Simulation summary

Crystal, Space group, Functional, Result, expt.
B3 beryllium telluride, -, HSE06, computed minimum direct energy gap 4.49 eV; bandgap calculated with spin–orbit coupling (SOC) 2.38 eV, "smallest direct gap 4.1 eV (298 K), band gap 2.8 eV"
HfMoO5, C2/c, HSE06, computed minimum direct energy gap 3.73 eV; bandgap calculated with spin–orbit coupling (SOC) 3.66 eV; calculated density 4.89 g cm⁻³; decomposition energy (negative if stable) 88 meV atom⁻¹, -